Computed values

scalar-relativistic r2SCAN predicts that the isolated neutral H–Pt diatomic system (lowest electronic state found, classical scattering by the repulsive part of the potential, Pt striking H at rest, by laboratory energy) (remark: not checked against measurements) has a nuclear contribution to the stopping cross section at 19454 eV of 231 eV Å², a nuclear contribution to the stopping cross section at 58361 eV of 354 eV Å², a nuclear contribution to the stopping cross section at 194536 eV of 463 eV Å² and a nuclear contribution to the stopping cross section at 583607 eV of 513 eV Å².